DFT results

| Crystal | Symmetry | Case | Theory | Work function [eV] |
|---|---|---|---|---|
| Ni2RhIr2 | Cmcm | (510) surface | DFT (r2SCAN) | 5.10 |
| Ti3Al | P63/mmc | (0001) surface | DFT (r2SCAN) | 4.32 |
| hexagonal SrHfS$_{2}$ | P6$_{3}$/mmc, no. 194 | (0001) surface | DFT (r2SCAN) | 3.06 |
| orthorhombic LaSnBi | Cmcm, no. 63 | (151) surface | DFT (r2SCAN) | 3.65 |
| NiAs-type palladium monotelluride | - | (10$\bar{1}$0) surface | DFT (r2SCAN) | 4.93 |
| cubic Ir$_{3}$Ga$_{3}$Ge$_{4}$ | Im$\bar{3}$m, no. 229 | (111) surface | DFT (r2SCAN) | 4.55 |
| FeIrSb₅Te | C2/m | (010) surface, spin polarisation off | DFT (r2SCAN) | 4.61 |
| orthorhombic Ta$_{2}$NbRu$_{3}$ | Pmma, no. 51 | (011) surface | DFT (r2SCAN) | 4.01 |